We ran r2SCAN on MgIr8 (I4/mmm, No. 139) and found that its minimum Ir–Ir interatomic distance is 2.64 angstrom and its Mg–Ir nearest-neighbor distance is 2.72 angstrom. We ran r2SCAN on indium(III) phosphate (I41/amd, No. 141) and found that its Pugh's ratio B/G is 2.41, its longitudinal wave speed cL is 6.90 km/s, its vt is 3.57 km/s, its average speed of sound is 3.99 km/s, its characteristic Debye temperature Θ is 534 K and its minimum lattice thermal conductivity κ_min is 1.6 W m-1 K-1. We ran r2SCAN+rVV10 on Tl4CaBr6 (R-3c, No. 167) and found that its average Bader charge of Tl is 0.69 e, its average Bader charge of Ca is 1.54 e and its average Bader charge of Br is -0.72 e. When HgGaSeCl (P3m1) is calculated with r2SCAN+rVV10, the main component Vzz of the EFG tensor at Cl is 20.7 ×10²¹ V/m², the (Vxx − Vyy)/Vzz at the Cl site is 0.00, the magnitude of the Cl quadrupole coupling constant is 40.9 MHz and the maximum chlorine nuclear quadrupole resonance (NQR) frequency is 20.5 MHz. When CrCo7 (P-6m2, No. 187) is calculated with r2SCAN, the μ0M is 1.09 T and the Fermi-level spin polarization is -63 %. We ran r2SCAN on Rb3Ru2O8 (R-3m, No. 166) and found that its enthalpy of formation is -1.4 eV/atom. When CaMnP2 (P4/nmm) is calculated with r2SCAN, the Mn–P nearest-neighbor distance is 2.40 angstrom, the minimum P–P interatomic distance is 2.69 angstrom and the Ca–P nearest-neighbor distance is 2.95 angstrom. When Mo5CrSi2 (P-4m2, No. 115) is calculated with r2SCAN, the product of resistivity and electron mean free path along the least favourable axis is 10.6 ×10⁻¹⁶ Ω m² and the degree of spin polarization of the current is 1 %. When VZnAl2 (P4/mmm, No. 123) is calculated with r2SCAN, the shear modulus G is 85.5 GPa, the Young's modulus (Y) is 203 GPa, the Poisson ratio (ν) is 0.19, the density is 4.90 g/cm^3, the hydrostatic bulk modulus is 109 GPa and the universal anisotropy index (5G_V/GR + KV/KR − 6) is 0.14. We ran r2SCAN+rVV10 on GeSe2 (Fdd2) and found that its effective mass of electrons is 1.60 mₑ. We ran r2SCAN on NiPdCu2 (P4/mmm, No. 123) and found that its volume per atom is 12 Å3/atom. When sodium orthoniobate (P2/c, No. 13) is calculated with r2SCAN, the energy separation between the two highest valence bands is 0.00 eV. When Fr2LiCeBr6 (Fm-3m, No. 225) is calculated with r2SCAN+U, the ΔE_hull is 0.0 meV atom⁻¹ and the density is 4.90 g/cm^3. When W2TeSe3 (P3m1) is calculated with r2SCAN+rVV10, the calculated derivative of the smallest direct gap with respect to ln V is -1.36 eV and the hydrostatic bulk modulus is 38.7 GPa. When RbMgInCl6 (P312, No. 149) is calculated with r2SCAN+rVV10, the energy separation between the two highest valence bands is 0.00 eV. When TiSbS2 (R-3m, No. 166) is calculated with r2SCAN (remark: metallic, and in good metals electrons carry most of the heat), the Pugh's ratio B/G is 2.77, the longitudinal wave speed cL is 4.86 km/s, the vt is 2.40 km/s, the average speed of sound is 2.69 km/s, the characteristic Debye temperature Θ is 291 K and the minimum lattice thermal conductivity κ_min is 0.71 W m-1 K-1.